{"formula": "Cd₂Hg₂ZnSe₂S₃", "sg": "Cm", "xc": "PBEsol+D3", "remark": "doubtful: the gap is so narrow that the bands may be inverted", "hole effective mass mh* harmonically averaged over directions [m_e]": 0.086}
{"formula": "MgZn₆O₇", "sg": "Imm2", "case": "neutral O interstitial, 28-atom cell, from the pure elements", "xc": "r²SCAN", "defect formation enthalpy ΔHf [eV]": 1.68}
{"formula": "Y₂Pt₆P (0001) surface", "sg": "R3̄m", "case": "11.3 Å film", "xc": "MACE-MPA-0 (machine-learned potential)", "E_surf [J/m^2]": 0.93}
{"formula": "Ti7CN6", "sg": "C2/m", "case": "neutral Ti vacancy (site 1 of 4), 42-atom cell, from the pure elements", "xc": "LDA", "remark": "doubtful: it includes the strain energy of another functional's geometry", "defect formation enthalpy ΔHf [eV]": 5.31}
{"formula": "Mn3Zn2Ga2", "sg": "C2/m", "case": "(100) surface, 9.0 Å film", "xc": "PBEsol+DMFT", "largest persistent d-electron local moment in the paramagnet [Bohr magnetons]": 3.087, "largest instantaneous d-electron local moment [Bohr magnetons]": 3.321}
{"formula": "TaPt", "sg": "Pmma", "case": "neutral Pt-on-Ta antisite (site 1 of 2), 24-atom cell, Ta-rich", "xc": "GAM", "remark": "doubtful: it includes the strain energy of another functional's geometry", "defect formation enthalpy ΔHf [eV]": 1.02}
{"formula": "A15 iron (001) surface", "sg": "Pm3̄n", "case": "5.0 Å film", "xc": "r²SCAN+rVV10", "remark": "doubtful: it includes the strain energy of another functional's geometry", "E_surf [J/m^2]": 2.71, "observed": "Fe (δ, Im-3m): mean surface energy 2.08 J/m² (at the melting point)"}
{"formula": "BeCd₄Te₅", "sg": "I4̄", "xc": "HSE", "calculated largest gap near EF [eV]": 1.918, "calculated electronic gap between occupied and empty levels [eV]": 1.918}
{"formula": "FeBiO₄ (110) surface", "sg": "I4₁md", "case": "4.8 Å film", "xc": "SevenNet-0 (machine-learned potential)", "E_surf [J/m^2]": 0.67}
{"formula": "hafnium ditelluride (HfTe₂)", "sg": "P6₃mc", "xc": "r²SCAN", "remark": "doubtful", "DOS within ~0.4 eV of EF [states/eV per atom]": 0.183}
{"formula": "Fe2CoGaC", "sg": "P2/m", "case": "N substituting for C, 1 in 6", "xc": "GAM", "DOS within ~0.4 eV of EF [states/eV per atom]": 0.834, "spin polarisation near the Fermi level [%]": -55.90, "total magnetization of the cell [Bohr magnetons]": 30.26, "maximum site-projected spin moment [Bohr magnetons]": 2.275}
{"formula": "Mg8Ga", "sg": "I4/mmm", "xc": "r²SCAN+D3(BJ)", "DOS within ~0.2 eV of EF [states/eV per atom]": 0.344}